Within MACE-MPA-0 (machine-learned potential), ordered LiMg0.5Zn0.5H3 [R3] (remark: doubtful: the cell and its end members may not have kept one structure) is found to have an alloy formation enthalpy from the R3c parent compounds LiMgH3 and LiZnH3 of 30.17 meV per atom.